YS2 (Immm)
functional: revTPSS
harmonic mean of the directional hole effective masses: 0.488 m₀
median energy of optical transitions: 5.493 eV